Simulation summary

Formula	Symmetry	Case	Theory	Result
RbAlP	C2/m	uniaxial [010] strain of -1.6%	DD-r2SCANH	calculated direct band gap 2.037 eV
Ag5Se2Cl	C2/m	+1.6% (001) biaxial strain	HSE06	calculated direct band gap 2.223 eV; hole effective mass (harmonic mean over directions) 0.672 m_0; strain energy per atom 2.225 meV atom⁻¹; average in-plane normal stress (+ tensile, − compressive) 1.047 GPa
CdZnTe2	R3m	-2% biaxial strain in the (0001) plane	HSE06@PBE	calculated direct band gap 1.590 eV
La3Y2LuO9	P3m1	-2.25% (10-10) biaxial strain	HSE06	calculated direct band gap 4.926 eV
Pb5Se2I6	C2/m	constrained to the Pb5S2I6 lattice	HSE06	calculated direct band gap 2.198 eV
C4H6O2S2	P-1	-	HSE06+D3	calculated direct band gap 3.924 eV; hole effective mass (harmonic mean over directions) 5.852 m_0
InGaMgS4	R3m	-	HSE06	calculated direct band gap 1.838 eV; hole effective mass (harmonic mean over directions) 1.151 m_0
In5AgSeS7	R3m	on the lattice of Sc5AgSeS7	mTASK	calculated direct band gap 1.216 eV